FeTeCl₇ (space group No. 1) by r2SCAN+D3(BJ) → E_f -0.93 eV/atom